Formula  Space group  Functional  Result
ordered Hf₀.₅Ti₀.₅RuH₃  Amm2, orthorhombic  DFT-r2SCAN  nearest-neighbour Ru–H distance 1.67 angstrom; nearest-neighbour Ti–H distance 2.14 angstrom; nearest-neighbour Hf–H distance 2.20 angstrom
SnAl₃RuNi₄La₆  P6̄m2, hexagonal  DFT-r2SCAN  real part of the relative permittivity at 633 nm -1.2; ε″(633 nm) 21
K₂Sb₄S₇  C2/c, monoclinic  DFT-HSE06  calculated smallest valence-to-conduction band separation at the same k-point 2.31 eV; calculated band gap with SOC 2.06 eV; calculated E_g^dir (with SOC) 2.29 eV
ordered Sc₃GeTe₁.₅S₀.₅  C2/m, monoclinic  DFT-r2SCAN  S quadrupolar coupling constant C_Q (absolute value) 1.66 MHz; highest S NQR frequency 0.836 MHz
CoNi₂Si  P4/mmm, tetragonal  DFT-r2SCAN  slope of ln(magnetic moment) vs. ln(volume) 1.89; bulk modulus B 231 GPa
Co₄B₃  C2/c, monoclinic  DFT-r2SCAN  d_NN(B–B) 1.85 angstrom; nearest-neighbour Co–B distance 1.98 angstrom
Co₃LaP₂  Pmmn, orthorhombic  DFT-r2SCAN  ⟨V_Bader⟩(La) 18.5 Å3; ⟨V_Bader⟩(Co) 11.5 Å3; ⟨V_Bader⟩(P) 15.6 Å3
AuAsSe  Pca2₁, orthorhombic  r2SCAN+rVV10  number of electrons in occupied 5d states per Au atom 9.4; occupied Au 5d band center relative to the valence band maximum -4.74 eV; number of electrons in occupied 4s states per As atom 1.8; occupied As 4s band center relative to the valence band maximum -10.64 eV; number of electrons in occupied 4p states per As atom 3.3; occupied As 4p band center relative to the valence band maximum -3.45 eV
SnY₅Se₄  I4/m, tetragonal  r2SCAN+rVV10  unscreened plasma frequency 4.43 eV; rms Fermi velocity ⟨v_F²⟩^(1/2) 7.13 ×10⁵ m/s; ρ_0 × λ 18.8 ×10⁻¹⁶ Ω m²; plasma frequency along the direction where it is lowest 4.22 eV; highest plasma frequency ω_p in any direction 4.83 eV; ρλ product along the best axis 15.7 ×10⁻¹⁶ Ω m²
CrIr2Pt  P4/mmm  DFT-r2SCAN  ΔE_f -0.23 eV per atom
C₅H₈O₄  C2/c, monoclinic  r2SCAN+rVV10  m_e* (DOS) 12 mₑ; conduction-band effective DOS at room temperature 1e+21 cm⁻³; energy separation between the two lowest conduction bands 0.04 eV; hole effective mass m_p* 2.6 mₑ; hole density-of-states effective mass 7.8 mₑ; effective density of states in the valence band at room temperature 5.5e+20 cm⁻³
MgTa2O6  P321  r2SCAN + spin-orbit coupling  valence-band spin-splitting energy 3 meV; CB spin splitting 4 meV